First-principles data

At the r2SCAN+rVV10 level, LiCl3·2H2O (P2/m) shows a calculated density of 1.69 g/cm³, an energy above the convex hull of competing phases of 49 meV atom⁻¹ and an E_coh of 3.14 eV atom⁻¹.
At the r²SCAN level, Ga2ZnLi3 (I41/amd) shows a magnetic moment of 0.00 Bohr magnetons per atom.
At the DD-r2SCANH with spin-orbit coupling level, BiInSe2I (R3m) shows a difference between the lowest direct and fundamental band gaps (E_dir − Eg) in DD-r2SCANH of 0.00 eV.
At the PBEsol level, Pt2Mg2B (P4/mbm) shows a calculated density of 10.07 g/cm³ and a total density of states (TDOS) at EF of 0.29 per eV per atom.